DFT results

Formula  Space group  Case  Method  Result
PrCrO4  I41/amd  (110) surface, 5.1 Å film  PBEsol  work function φ 4.62 eV
rhombohedral CoFe3Nb2  #166  Ga_{Co} defect, substitution level 1/4  PBEsol  energy of substitution -0.45 eV